rVV10 predicts that monoclinic PtS4Se2Sn2 (C2/m, No. 12) has an incompressibility of 39 GPa.
r2SCAN+SOC predicts that orthorhombic N2Nb2TiV (Imm2, No. 44) has a formation energy per atom of -1.0 eV/atom.
MACE-MPA-0 (machine-learned potential) predicts that tetragonal La2Mn2O3Te2 (I4/mmm, No. 139) (biaxially strained by -2.4% in the (100) plane) (remark: without LO-TO splitting) has a highest optical phonon frequency at Γ of 521 cm⁻¹.
r²SCAN predicts that monoclinic Cl4GaMoO (C2, No. 5) (remark: doubtful: it includes the strain energy of another functional's geometry) has a formation energy per atom of -1.2 eV/atom.
GGA-PBEsol gives monoclinic BaCa3Ge4Zn4 (C2/m, No. 12) ([001] axis strained uniaxially by -2.4%) a calculated electronic band gap of 0.0 eV.
r²SCAN predicts that Ta3NbAs4 (C2) has a lowest zone-center optical phonon frequency (negative if imaginary) of 104.5 cm⁻¹.
r²SCAN gives MoPtO4 (I41md) a lowest zone-center optical phonon frequency (negative if imaginary) of 115.5 cm⁻¹.
HSE gives tetragonal Cr3V2 (I4/mmm, No. 139) (biaxially strained by +0.5% in the (110) plane) a calculated electronic band gap of 0.0 eV.
GGA-PBEsol gives cubic NbNi5 (F-43m, No. 216) a density of states within about 0.2 eV of the Fermi energy of 0.773 states/eV per atom, a G_VRH of 116.0 GPa, a polycrystalline Young's modulus (Hill) of 299.4 GPa, a stiffness matrix element C11 of 376.3 GPa, a stiffness matrix element C12 of 169.4 GPa and a stiffness matrix element C44 of 125.2 GPa.
rVV10 gives trigonal Cu3Ge2Ir4 (P-3m1, No. 164) a density of states within about 0.2 eV of the Fermi energy of 0.577 states/eV per atom.
TASK gives triclinic As2CdMgP2Sn2 (P1, No. 1) ([100] axis strained uniaxially by +1.5%) a calculated electronic band gap of 1.5 eV.
OFR2 gives orthorhombic Al3NiRu2 (Cmmm, No. 65) a formation energy per atom of -0.7 eV/atom.
WC gives tetragonal CsF5Sr2 (I4/mmm, No. 139) a formation energy per atom of -3.7 eV/atom.
GGA-PBEsol gives tetragonal GeTaV (P4/nmm, No. 129) a ρλ figure of merit for c-axis transport of 13.81 10⁻¹⁶ Ω m².
PET-OMAD-S (machine-learned potential) predicts that GeSi3 (P-4m2) (-0.75% biaxial strain in the (001) plane) has a cell volume per atom of 20 Å³/atom.
GGA-PBEsol gives B2 CoGa (Pm-3m) (at 6 GPa) a stiffness matrix element C44 of 138.0 GPa, a Poisson's ratio (Voigt–Reuss–Hill average) of 0.337, a longitudinal acoustic velocity (polycrystalline average) of 5.971 km/s, an aggregate shear-wave velocity V_S of 2.960 km/s and a Θ_D (elastic) of 442.9 K.
HSE gives orthorhombic NiPdPt2V2 (Pmm2, No. 25) a formation energy per atom of -0.5 eV/atom.
GGA-PBEsol predicts that WC-type SeZr (P-6m2, No. 187) has a cell length a of 3.530 Å, a c lattice constant of 3.599 Å, a calculated density of 7.278 g cm⁻³, a mean nearest-neighbour (NN) spacing of 2.719 Å and a min. NN distance for Zr of 2.719 Å.
MACE-MPA-0+D3(BJ) (machine-learned potential) predicts that α-Bi2SeO5 (Aem2) (+1.6% uniaxial strain along [001]) has a strain-induced change in total energy of 1.156 meV per atom and a σ (uniaxial, tension positive) of 1.448 GPa.
MACE-MPA-0 (machine-learned potential) predicts that rhombohedral CsNO3 (cesium nitrate) (R3m, No. 160) (remark: without LO-TO splitting) has a highest optical phonon frequency at Γ of 1311 cm⁻¹.
PET-MAD-S 1.6 (machine-learned potential) predicts that NaBrCl2 (R-3m) (remark: doubtful: it relaxed to a cell whose proportions differ from the given one's by over 8%) has a stiffness matrix element C11 of -0.92 GPa, a stiffness matrix element C12 of 30.66 GPa, a stiffness matrix element C13 of 17.11 GPa, a stiffness matrix element C33 of 31.82 GPa and a stiffness matrix element C44 of 3.50 GPa.
PET-OMat-S (machine-learned potential) predicts that orthorhombic B2LuRhRu2 (Cmmm, No. 65) has an incompressibility of 217 GPa.
r2SCAN+D3(BJ) gives GaTaO4 (I41md) a formation energy per atom of -2.7 eV/atom.
Stillinger-Weber (force field) gives tetragonal Hg4SSeTe2 (I-42m, No. 121) (remark: without LO-TO splitting) a highest optical phonon frequency at Γ of 324 cm⁻¹.